Calculated properties

formula; system; functional; remark; activation energy E_a referenced to the adsorbed state [eV]; transition-state level, with the zero of energy at the separated reactants [eV]
a-SiO2 with a surface OH coverage of 4.1 per nm²; "reaction iPrOH → OiPr* + H* (by O-H scission, opening one of the surface's Si-O bonds; iPrOH = isopropanol), slab cell with a surface area of 1.45 nm²"; rev-vdW-DF2//r2SCAN+rVV10; "r2SCAN+rVV10 missed its lab check on barriers; a higher saddle may lie on the way; a lower path may exist; one patch of a glass that a learned potential made; the slab has a lower form"; 1.41; 0.36